Computed values

At the B2GP-PLYP-D3(BJ)//ωB97X-D3(BJ) level, the gas-phase reaction e + LaBr3 → LaBr2 + Br⁺ + 2e (remark: not checked against measurements) shows a 0 K thermochemical threshold energy of 16.30 eV.
According to r2SCAN-D4//ωB97X-D3(BJ), Mo(CO)5⁻ formation by electron attachment to gas-phase MoCl(CO)5 with loss of a neutral chlorine atom (remark: not checked against measurements) has a 0 K thermochemical threshold energy of 0.43 eV.
According to PBE0-D3(BJ)//ωB97X-D3(BJ), the gas-phase ion-pair formation e⁻ + W(CO)5 → W(CO)4⁻ + CO⁺ + e⁻ (remark: not checked against measurements) has a 0 K thermochemical threshold energy of 13.97 eV.
According to r2SCAN-D4//ωB97X-D3(BJ), the gas-phase dissociative ionization e⁻ + MoF4Cl2 → MoF3Cl2⁺ + F + 2 e⁻ (remark: not checked against measurements) has a 0 K thermochemical threshold energy of 12.90 eV.
At the r2SCAN-D4//ωB97X-D3(BJ) level, the gas-phase dissociative ionization e⁻ + YCp2 → YCp⁺ + Cp + 2 e⁻ (remark: not checked against measurements) shows a 0 K thermochemical threshold energy of 9.54 eV.
According to B2GP-PLYP-D3(BJ)//ωB97X-D3(BJ), the gas-phase ion-pair formation e⁻ + AlCl3(C2H4) → AlCl3⁻ + C2H4⁺ + e⁻ (remark: not checked against measurements) has a 0 K thermochemical threshold energy of 9.50 eV.
According to B2GP-PLYP-D3(BJ)//ωB97X-D3(BJ), WCl4(OH)⁻ formation by electron attachment to gas-phase WCl5(OH) with loss of a neutral chlorine atom (remark: not checked against measurements) has a 0 K thermochemical threshold energy of -0.74 eV.
At the ωB97M-V//ωB97X-D3(BJ) level, the gas-phase EI fragmentation HCNH + e⁻ → [HNC]⁺ + H + 2e⁻ (parent molecule: iminomethyl radical) (remark: not checked against measurements) shows a 0 K thermochemical threshold energy of 13.51 eV.